First-principles data

crystal  symmetry  system  method  density of states within about 0.2 eV of the Fermi level [states/eV per atom]
Pd2Sn3  P63/mmc  -  AM05  0.343
Zr6IrCo  I4/mmm  using the Ti6IrCo cell parameters  DFT (PBEsol)  0.820